Computed values

We ran PBEsol on PdFePt5 in Cm and found that its atomic volume is 14.5 Å³ per atom. When a (11-20) slab of In4NP3 in P3m1 (slab thickness = 4.0 Å) is calculated with BEEF-vdW, the calculated lowest direct bandgap is 1.710 eV. When HgMnF6 in R-3 is calculated with MS-PBEl, the maximum spin magnetic moment on a single atom is 2.728 μ_B. We ran LDA on the neutral Sn vacancy (next to 3 Si and 1 Sn) in Sn2Si5 in C2/m (supercell size: 42 atoms, chemical potential limit: Sn-rich) (remark: doubtful) and found that its ΔEf is 2.89 eV.